| crystal | symmetry | case | theory | remark | result |
|---|---|---|---|---|---|
| LiSi2P3 | Imm2 | +0.75% shear strain between [001] and [100] | SCAN+rVV10 | - | strain-induced change in total energy 0.255 meV atom⁻¹; σ_shear 0.427 GPa |
| Zn2SSe | #160 | biaxially strained by +2% in the (0001) plane, cell otherwise fixed | MACE-MPA-0+D3(BJ) (machine-learned potential) | - | strain-induced change in total energy 8.467 meV atom⁻¹; mean biaxial stress (tension positive) 3.051 GPa |
| beta-lead dioxide | #136 | (110)-plane biaxial strain: +1% | PET-MAD-S 1.6+D3(BJ) (machine-learned potential) | - | strain-induced change in total energy 3.234 meV atom⁻¹; mean biaxial stress (tension positive) 3.612 GPa |
| InSbTe3 | #160 | +1.5% shear, axes [1-100] and [0001] | r2SCAN+D3(BJ) | - | strain-induced change in total energy 0.119 meV atom⁻¹; σ_shear 0.082 GPa |
| MgZnO2 | #123 | +3% strain along the [110] axis, no transverse cell relaxation | DFT-LDA | - | strain-induced change in total energy 6.901 meV atom⁻¹; uniaxial stress (+ tensile, − compressive) 7.560 GPa |
| VPt | P4/mmm | -2% uniaxial strain along [001] | MEAM (force field) | - | strain-induced change in total energy 11.73 meV atom⁻¹; uniaxial stress (+ tensile, − compressive) -14.33 GPa |
| fluorite-type AuIn2 | - | +1.6% uniaxial strain parallel to [111] | AM05 | doubtful | strain-induced change in total energy 0.946 meV atom⁻¹ |
| AgAuCl4 | C2/c | +2% biaxial strain in the (001) plane, other dimensions held | r2SCAN+D3(BJ) | - | strain-induced change in total energy 2.016 meV atom⁻¹; mean biaxial stress (tension positive) 0.616 GPa |